First-principles data

Compound & Symmetry & Case & Method & Remark & Result \\
\hline
La2YBiTe2 & Imm2, No. 44 & -2.4% strain applied along the [001] axis & TM & - & density of states within about 0.2 eV of the Fermi level 0.552 states/eV per atom \\
Mg4HgTe5 & R-3m, No. 166 & - & vdW-DF3-opt1 & doubtful: it includes the strain energy of another functional's geometry & formation energy -0.68 eV per atom \\